amorphous SiO2 with 4.1 OH per nm², reaction O-[C3H9Si]* + MoO2Cl2 → O-MoO2Cl* + [C3H9Si]Cl at a full inhibitor layer of hexamethyldisilazane (bound by SiMe3(NHSiMe3) + H* → SiC3H9* + SiC3H11N; 2.8 per nm²), less one molecule per cell,, 1.45 nm² cell, gas at 10 Pa by transition-state theory on ωB97M-V//r²SCAN+rVV10 (remark: not checked against measurements; one patch of a glass that a learned potential made; the slab has a lower form; with estimated vibrations) => log10[k(400 °C)/s⁻¹] for the adsorbed precursor state reacting 2.6
the aqueous cleavage of the Sn-O bond of Sn(CH3)(OH)2-OSn(OH)2CH3 (a cluster model of a tin-oxo resist) by HF with H3O⁺, 3 further explicit waters, etchant at 1 mol/L, its parts already together, a path on which the metal first binds the new group by ωB97M-V/SMD//B3LYP-D4 (remark: this method missed its lab check; includes the metal's uptake of water; the metal may hold too few waters; forms with a further bridge, which can be much lower, were left out) => electronic energy of the reactant complex relative to the isolated reactants -140.1 kJ/mol, electronic energy ΔE of the first TS (formation of the tin-fluorine bond) with the isolated reactants as zero -105.1 kJ/mol, electronic energy of the intermediate (bond intact, new non-water ligand on the metal) relative to separated reactants -167.6 kJ/mol, electronic energy of the tin–oxygen bond cleavage transition state (TS2) referenced to the infinitely separated reactants -116.2 kJ/mol, ΔE_elec of the product complex vs. separated reactants -130.5 kJ/mol
amorphous In-Ga-Zn-O (In:Ga:Zn = 4:1:1), nearest metal to an H on metal at interstitial H (charge -1) by HSE06 on r²SCAN geometries (remark: such values missed their lab check; a learned potential made the glass; some sites include a lasting rearrangement of the glass; most sites probably have a lower form) => average absolute value of e²qQ/h (C_Q) for ⁶⁷Zn at 5 such sites occupied by zinc 22.7 MHz, min abs(C_Q) of ⁶⁷Zn over 5 sites where the atom is Zn 18.1 MHz, maximum absolute nuclear quadrupole coupling constant C_Q of zinc-67 among 5 sites where that atom is zinc 32.2 MHz, standard deviation (1σ) of the magnitude of the ⁶⁷Zn quadrupolar coupling constant C_Q over 5 Zn sites 5.8 MHz
gaseous PtCp(OH)⁺, doublet, cation of: (cyclopentadienyl)(hydroxo)platinum by ωB97X-D3(BJ) => minimum center–ligand bond length r(Pt–C) 2.152 Å, longest Pt–C distance from the central atom to a ligand 2.303 Å, Pt–O distance 1.856 Å, Cp–Pt–O bond angle 164 deg
the reaction Co(acac)3* → Co(CH3C(O)CHC(CH2)O)(acac)2* + H* on Si-terminated CoSi2(111), acac: acetylacetonate by RPBE//rev-vdW-DF2 (remark: this method puts whole depositions too far uphill) => surface reaction energy ΔE, each adsorbate in its own cell -0.08 eV
gaseous RhH(CO)2, name: dicarbonylhydridorhodium by ωB97X-D3(BJ) => ZPVE 0.624 eV, lowest harmonic vibrational wavenumber 34 cm-1, highest harmonic frequency 2251 cm-1
Mg atom dissolved interstitially in amorphous In2O3, Fermi level at mid-gap by HSE06 on r²SCAN geometries (remark: not checked against measurements; a learned potential made the glass) => equilibrium charge state 2 e
amorphous InGaZnO4, Ga atom (bonded to 5 O; 3.96 Å from the defect) at an O vacancy holding one H (charge -1; as H on metal; the missing O was bonded to 1 In, 1 Ga and 1 Zn; nearest metals Ga at 1.4 Å, In at 1.7 Å, Zn at 2.2 Å, Zn at 3.3 Å and In at 3.5 Å) by LAK on r²SCAN geometries (remark: such values missed their lab check; a learned potential made the glass; metals trap two of the electrons, and in HSE06 such forms are almost never as stable as charge +1) => quadrupole interaction constant C_Q of the ⁷¹Ga nucleus -9.9 MHz
one K atom on substrate-free monolayer 1H-MoS2 with an isolated O_S point defect in the top S sublayer by HSE06+rVV10 on r²SCAN+rVV10 geometries (remark: the same calculation in r2SCAN+rVV10 missed its lab check) => E_ads at the most favorable site, referenced to the isolated atom, positive for binding 2.37 eV, saddle-point energy for passing through, measured from the free-atom limit 7.33 eV, most favourable site energy, adatom on the perfect sheet taken as zero -0.46 eV, relative energy of the pass-through transition state (zero: adatom on pristine sheet) 9.24 eV
ZnO, Al_{Zn}-V_{Zn} associate, charge 0, spin 1/2, about C1 symmetry, nucleus: O with 4 Zn at 1.97 to 1.99 Å, 3.0 Å from the atom with the most spin by DFT-HSE06 => ¹⁷O principal hyperfine coupling constant (smallest in magnitude) 1.42 MHz, ¹⁷O HFC principal value A_ii (second largest in magnitude) 1.49 MHz, principal component of A(¹⁷O) with the largest absolute value -14.7 MHz, core contribution to the ¹⁷O Fermi contact term 4.45 MHz
Si + S system (two neutral atoms in free space), lowest electronic state found, relative to the separate atoms by scalar-relativistic r²SCAN (remark: not checked against measurements) => interatomic potential energy U(r) at r = 0.4 Å 1099.3 eV, interatomic potential energy U(r) at r = 0.45 Å 807.3 eV, interatomic potential energy U(r) at r = 0.5 Å 594.6 eV, interatomic potential energy U(r) at r = 0.6 Å 340.5 eV, interatomic potential energy U(r) at r = 0.7 Å 208.8 eV, interatomic potential energy U(r) at r = 0.8 Å 135.1 eV
polar orthorhombic HfO2 (space group 29) with a cation-site Ti fraction of 12.5%, (111) film at -2% biaxial strain, one quasi-random Hf28Ti4O64 cell, single domain, axis 1 the long one and 3 along the polarization as counted from fluorite by DFT-r2SCAN (remark: not checked against measurements) => piezoelectric tensor element e33 -1.67 C m⁻², piezoelectric tensor element e31 -2.14 C m⁻², piezoelectric tensor element e32 -1.87 C m⁻², piezoelectric tensor element e15 -0.36 C m⁻², piezoelectric tensor element e24 0.81 C m⁻²
amorphous In-Ga-Zn-O (In:Ga:Zn = 3:1:2), O atom (bonded to 3 In and 1 Zn at 2.05 to 2.28 Å), defect-free, quenched sample 6 by r²SCAN with semicore states (remark: such values missed their lab check; a learned potential made the glass) => electric quadrupole coupling constant C_Q of the O-17 nucleus 2.12 MHz
the gas-phase dissociation CH2FCHF2⁻ (in loosely held pieces) → CHF2CHF + H⁻, parent molecule: 1,1,2-trifluoroethane by ωB97M-V//ωB97X-D3(BJ) (remark: not checked against measurements; the ion is at best metastable) => ΔE of dissociation at 0 K 3.04 eV
the reaction CHCH2CHC* → CCH2CHC* + H* on Rh(211) by r²SCAN+rVV10//rev-vdW-DF2 (remark: not checked against measurements; the slab's lower magnetic state isn't used) => surface reaction energy ΔE, each adsorbate in its own cell -0.60 eV
m-HfO2, Ta_{i} defect, charge -2, spin 1/2, about C1 symmetry, nucleus: Hf with 7 O at 2.11 to 2.27 Å, 3.23 Å from the atom with the most spin by DFT-HSE06 (remark: this charge is never the stable one) => N↑ − N↓ in the atom's Voronoi cell 0.093 electrons, s contribution to the site's PAW-sphere spin magnetisation 0.001 electrons, PAW-sphere p spin population of the atom 0.002 electrons, d contribution to the site's PAW-sphere spin magnetisation 0.070 electrons
amorphous In-Ga-Zn-O (In:Ga:Zn = 1:3:6), O atom (bonded to 2 Ga and 2 Zn at 1.89 to 2.17 Å), defect-free, quenched sample 2 by DFT-r2SCAN (remark: such values missed their lab check; a learned potential made the glass) => electric quadrupole coupling constant C_Q of the O-17 nucleus -2.50 MHz, quadrupolar asymmetry 0.74
gas-phase reaction Al(OiPr)3 → Al(OH)(OiPr)2 + propene by PBE0-D3(BJ) (remark: not checked against measurements) => reaction enthalpy ΔH_r at T = 298 K 67.0 kJ/mol, reaction entropy change at 298 K, 1 bar 194 J/(mol K)
InPtLi2 (F-43m) by r²SCAN + Boltzmann transport with electron-phonon scattering (remark: this method missed its lab check) => resistivity due to electron-phonon scattering at 295 K 8.82 μΩ cm, EMFP at 295 K (ρλ product / phonon-limited resistivity) 10.7 nm
electron attachment to an isolated Rh(CO)(NO) molecule with dissociation into neutral Rh(CO) and the NO⁻ anion by ωB97M-V//ωB97X-D3(BJ) (remark: not checked against measurements; unsure, as CCSD(T) disagrees) => thermodynamic energy threshold E_thr at 0 K 1.65 eV
gas-phase silylation Ir(acac)(CO)2 + Si2H6 → Ir(SiH3)(CO)2 + SiH3OC(CH3)(CHC(CH3)(O)), acac: acetylacetonate by ωB97X-D3(BJ) => Ir–Si internuclear separation for the new bond in the first-listed product 2.30 Å, BO_Mayer(Ir–Si) of the new bond in product 1 1.12, Hirshfeld charge q(Ir) in the first product -0.03 e
Pca2_1 Hf0.5Zr0.5O2:(La,Sc) with 3.12% La and 3.12% Sc on the cation sublattice and 1.56% charge-compensating V_O on the O sublattice, stress-free, one quasi-random Hf15Zr15LaScO63 cell by r²SCAN+rVV10 => one third of the trace of the static dielectric tensor at fixed strain 23.4, static dielectric constant along the long a axis at fixed strain 20.6, static dielectric constant along b at fixed strain 24.4, static dielectric tensor component ε_33 at fixed strain, with 3 along the polar axis c 25.2
SiF adlayer on Si-terminated NbSi2(10-12), 1.53 nm² cell by rev-vdW-DF2 => φ (coverage 7.8 nm⁻²) 6.09 eV, average Bader charge per adsorbate at a coverage of 7.8 nm⁻² -0.13 e, φ (coverage 9.8 nm⁻²) 6.18 eV, average Bader charge per adsorbate at a coverage of 9.8 nm⁻² -0.11 e
pseudomorphic Zn/Fe(100) by r²SCAN+rVV10 (remark: this method missed its lab check on wetting) => energy change per atom on transferring metal from its unstrained bulk to monolayer 1 (negative when it wets) -0.55 eV, ΔE per atom for adding monolayer 2 from unstrained bulk metal 0.02 eV, ΔE per atom for adding monolayer 3 from unstrained bulk metal 0.07 eV, change in surface energy on adding the first monolayer, relative to the bulk metal -1.08 J/m2, first-layer binding energy per atom with respect to isolated gas-phase atoms (positive if bound) 2.23 eV, first-monolayer subsurface energy relative to the surface overlayer, per atom (negative if burial is favoured) 0.92 eV
the gas-phase dissociative electron attachment e⁻ + AlCl2(OiPr) → AlCl2 + OiPr⁻ by CCSD(T)//ωB97X-D3(BJ) (remark: not checked against measurements) => thermodynamic energy threshold E_thr at 0 K 3.19 eV
O vacancy near the interface of SiO2 on the ±c polar faces of 4H-SiC, 0.9 Å into the amorphous SiO2 from interface 1, the Si face, (0001), of 4H-SiC against SiO2, at a site bonded to 2 Si by TASK (remark: one site in one model; shallow levels aren't counted) => stable net charge throughout the forbidden gap of the 4H polytype of SiC 0.00 e
a free-standing (100) film of 6 cation layers cut from non-polar orthorhombic (Pbcn) ZrO2, indexed on a 5.0 × 5.6 × 5.2 Å cell, with 2 H2O taken up on each face per 29 Å² cell by r²SCAN+rVV10 (remark: not checked against measurements; the Pbcn crystal isn't quite a minimum) => effective co-ordination number of cation layer 1, counting inwards from each face and averaging the two 6.1, effective co-ordination number of cation layer 2, counting inwards from each face and averaging the two 5.7, effective co-ordination number of cation layer 3, counting inwards from each face and averaging the two 5.7
Si (Fd-3m) doped with 1.56 at.% substitutional Ga (7.7×10²⁰ cm⁻³), periodic array of neutral dopants, at the undoped r2SCAN lattice, no spin-orbit coupling by LAK on r²SCAN geometries (remark: not checked against measurements) => depth of E_F below the valence-band edge for rigid undoped-host bands with the same hole count 0.254 eV, D(E_F) for rigid bands of the pure host at matched hole density 4.8e+21 per eV per cm³
*CoF → *Co + *F on the mixed Co/Si-terminated CoSi(100) surface by harmonic transition-state theory on optB88-vdW//rev-vdW-DF2 (remark: the same calculation in rev-vdW-DF2 missed its lab check on barriers; the saddle has no imaginary mode on a rigid slab) => log10 of the forward rate constant in s⁻¹ at 200 °C 8.6, log10 of the forward rate constant in s⁻¹ at 300 °C 9.3, log10 of the forward rate constant in s⁻¹ at 400 °C 9.9, log10 of the backward rate constant in site⁻¹ s⁻¹ at 300 °C and unit coverages 9.0
TiO2 in the rutile structure with Mg on 1 of the Ti sites and 1 O site left vacant in 8 formula units, lowest arrangement found, (110) film at -2% biaxial strain, space group Cm, the ideal rutile cell's axes a ≤ b by DFT (LDA) (remark: the same calculation in PBEsol on the r2SCAN+rVV10 structure missed its lab check; for one orientation of the dopants) => a-axis high-frequency permittivity ε_∞ 6.00, ε_∞ along b 6.00, ε_∞ along c 6.74
one Pb atom on free-standing graphene with a divacancy whose 4 rim atoms are each terminated by one H by RPBE on r²SCAN+rVV10 geometries (remark: the same calculation in r2SCAN+rVV10 missed its lab check) => E_ads at the most favorable site, referenced to the isolated atom, positive for binding 0.24 eV, saddle-point energy for passing through, measured from the free-atom limit 3.30 eV, most favourable site energy, adatom on the perfect sheet taken as zero -0.27 eV, relative energy of the pass-through transition state (zero: adatom on pristine sheet) 3.27 eV
oxidation of the Ga–P bond in the GaP cluster model GaCl2(H2O)-PH2 by H2O2 in aqueous solution, 3 further explicit waters, etchant at 1 mol/L, an alternative to the lowest path found, multistep oxidation by PBE0-D3(BJ)/SMD//B3LYP-D4 (remark: this method missed its lab check; the metal has fewer neighbors than in many solids, so may react far more easily than its film; the metal may hold too few waters; ωB97M-V's barriers on metals are below measured ones) => Gibbs free energy barrier at 25 °C (largest rise from the reactants or any preceding minimum) 82.5 kJ/mol